r2SCAN-D4/SMD//B3LYP-D4 with 12 explicit outer waters run on aqueous complex formation ([Zn(H2O)6]^2+ + C5H10NO2S^- = [Zn(C5H10NO2S)(H2O)3]^+ + 3 H2O), ligand, in any protonation state: L-methioninate (remark: the same calculation in ωB97M-V/SMD missed its lab check; the method's mean absolute error on like measurements is 2.9 log units) finished: log10 of the association constant at 25 °C = 7.0
r²SCAN run on a-SiOₓ with x = 1.75 and one extra Ir atom, charge: 0, configurational average over supercells (remark: the glass is a bond-switching model) finished: net spin moment at the transition state of migration = 1 Bohr magnetons, nearest-neighbour distance of Ir at the migration saddle point = 2.25 Å, E_strain of the glass (transition state of migration) = 6.23 eV
r2SCAN molecular dynamics run on hafnium(IV) oxide (HfO2), knocked-on hafnium atom, monoclinic baddeleyite, a < b < c, β = 99°, bonded to 7 O, 192-atom supercell at 0 K, recoil along [0.39 -0.19 -1], 57° from pointing at a bonded neighbour, impact parameter 1.2 Å to the O atom 3.5 Å ahead (remark: may be off, as a trajectory didn't conserve energy well) finished: max. PKA displacement (E_PKA = 42.8 eV) = 3.98 Å
r2SCAN+rVV10 run on Si(111) with one Cl on each top Si atom, etch step (*Si)2SiCl2 → the surface without it + SiCl2(g) (SiCl2 leaving; once the site has reacted with 1 Cl2), simulation cell with a 1.15 nm² cross-section parallel to the surface (remark: a structure isn't fully relaxed; an adsorbed atom starts beneath the surface; includes the strain of a crowded layer; its electronic state is in doubt) finished: ΔE_ZPE for the activation barrier = -0.07 eV
PBEsol run on Zn diffusion in bulk bcc Mo (remark: the same calculation in r2SCAN missed its lab check) finished: energy of Zn in the substitutional position above its ground-state configuration there = 0.00 eV, substitutional zinc–molybdenum vacancy pair energy relative to the most stable zinc state there = 2.82 eV
HSE06 on r2SCAN geometries run on amorphous In-Zn oxide (In:Zn = 2:1), O atom (bonded to 1 In and 2 Zn; 2.60 Å from the defect) at an O vacancy holding one H (charge -1; as H on metal; the missing O was bonded to 2 In and 2 Zn; nearest metals Zn at 1.8 Å, In at 1.8 Å, Zn at 2.3 Å, In at 2.3 Å and Zn at 3.3 Å) (remark: such values missed their lab check; a learned potential made the glass; the structure isn't a minimum in HSE06; it may ionize in a larger cell; metals trap two of the electrons, and in HSE06 such forms are almost never as stable as charge +1) finished: ¹⁷O quadrupolar coupling constant C_Q = 3.81 MHz
rev-vdW-DF2 run on ruthenocene on clean Ru(0001), molecularly adsorbed at 0.99 per nm² (remark: the same calculation in r2SCAN+rVV10 missed its lab check; partly dissociated, with a bond stretched by over 18%) finished: E_ads (negative for stable adsorption) = -2.54 eV
LC-ωPBE-D3(BJ)/SMD//B3LYP-D4 run on the aqueous cleavage of the Si-Si bond of Si(SiH3)(OH)2-SiH3 (a cluster model of silicon) by water, no further explicit waters, etchant at 1 mol/L, direct path with no adduct (remark: this method missed its lab check; the change with temperature is unreliable) finished: log10 of the per-bond transition state theory rate in s⁻¹ at 80 °C in pure H2O = -10.4, log10 of the per-bond transition state theory rate in s⁻¹ at 160 °C in pure H2O = -6.9
ωB97M-V/C-PCM//B3LYP-D4 run on reaction of the F⁻ anion with SiF3–OSiH3 (model compound for SiO2) that cleaves the Si–O linkage in water, 4 additional explicit water molecules, 1 M etchant, associative mechanism (remark: this method missed its lab check; no saddle was found, so a constrained structure stands in for it) finished: ΔG_TS1 relative to the sum of the isolated reactants (Si–F bond making, T = 25 °C) = 30.0 kJ mol⁻¹
r2SCAN+rVV10 run on Y-doped rutile TiO2 with 2 Y replacing Ti and 1 O vacancy per 8 formula units, lowest-energy config. found, (110) film strained to match RuO2, s.g. Cm, ideal rutile axes a ≤ b (remark: not checked against measurements; the rutile cell may be better seen as another phase, as it has trigonal-prismatic sites; the rutile cell is partly reconstructed; for one orientation of the dopants; the film keeps a shear from its dopants' order) finished: a-axis lattice constant = 4.610 Å, lattice parameter b = 4.873 Å, unit cell parameter c = 3.112 Å
r2SCAN+rVV10 run on bare NiSi(010), in the setting Pnma, whose b is the shortest axis, Si atom (bonded to 2 H and 2 N, and to 2 Ni of the surface) of intact adsorbed SiH2(NHtBu)2, coverage 0.44 per nm² (remark: the thin slab distorts; the surface is metastable, as it has a lower form) finished: shortest Si–H bond length = 1.61 Å, length of the longest silicon–hydrogen bond = 1.68 Å, shortest Si–N bond length = 1.70 Å, length of the longest silicon–nitrogen bond = 1.89 Å, d_min(Si_ads–Ni_surf) = 2.24 Å, distance from Si to the farthest surface Ni atom bonded to it = 2.32 Å
harmonic transition-state theory on r2SCAN+rVV10//rev-vdW-DF2 run on dissociation of adsorbed SiClI2 into adsorbed SiClI and I on the Co/Si-terminated CoSi2(110) surface (remark: the same calculation in rev-vdW-DF2 missed its lab check on barriers; the saddle has no imaginary mode on a rigid slab) finished: log10 of the forward rate constant in s⁻¹ at 200 °C = 12.1, log10 of the forward rate constant in s⁻¹ at 300 °C = 12.1, log10 of the forward rate constant in s⁻¹ at 400 °C = 12.2, log10 of the reverse rate constant in s⁻¹ at 300 °C, per site at unit coverages = 8.6
r²SCAN run on Hf0.5Zr0.5O2:Tm (12.5 cat%) in the monoclinic P21/c phase with compensating V_O on 3.12% of sites, σ = 0, single SQS configuration, Hf14Zr14Tm4O62 finished: mean static dielectric constant at fixed strain = 18.4, minimum principal value of the static relative permittivity tensor at fixed strain = 15.9, intermediate principal component of the static permittivity tensor (clamped) = 18.8, largest principal static εr at constant strain = 20.4
DD-PBE0 on HSE06 geometries run on cubic boron nitride, boron-site titanium, charge -1, spin 1, about Td symmetry, nucleus: B with 4 N at 1.56 to 1.57 Å, 4.42 Å from the atom with the most spin, mean of 24 alike finished: isotropic hyperfine parameter a for ¹¹B = 0.25 MHz, axial part b of the boron-11 hyperfine tensor (where A∥ = a + 2b) = 0.27 MHz, ¹¹B quadrupolar coupling constant CQ = -0.09 MHz, Voronoi atomic spin population ρ = 0.001 electrons
r2SCAN ΔSCF on r2SCAN+rVV10 geometries run on hydroxylated α-Al2O3(1-102) surface with 4.1 terminal and 4.1 bridging OH groups per nm², C atom (bonded to 3 H and C; 3.3 Å above the adsorbate-free surface's top heavy atom) of intact adsorbed acetylacetone (enol), adsorbate coverage of 0.82 per nm² (remark: at best metastable, as a reacted form is lower) finished: C 1s BE (vs. E_vac of the adsorbate-free surface, one-point calibration to experiment) = 290.94 eV
r2SCAN ΔSCF run on W(001)/Hf0.5Zr0.5O2/W(001) heterostructure with Hf0.5Zr0.5O2 in the orthorhombic phase, Hf atom (bonded to 4 O at 2.08 to 2.29 Å and 2 W at 3.04 to 3.12 Å; 2.2 Å from the defect's centre; 2.4 Å into the orthorhombic Hf0.5Zr0.5O2 from the electrode's outer plane that the polarization points towards) at an O vacancy (2.0 Å into the orthorhombic Hf0.5Zr0.5O2 from the electrode's outer plane that the polarization points towards) in a stack (remark: atoms' shifts narrowly missed their lab check; one small model of the interface; a final state screened by an electron from the metal, up to 1 eV under the poorly screened one; the oxide's binding energies are probably too high) finished: ΔBE (Hf 4f, Fermi-referenced solid minus vacuum-referenced HfF4 gas) = -9.43 eV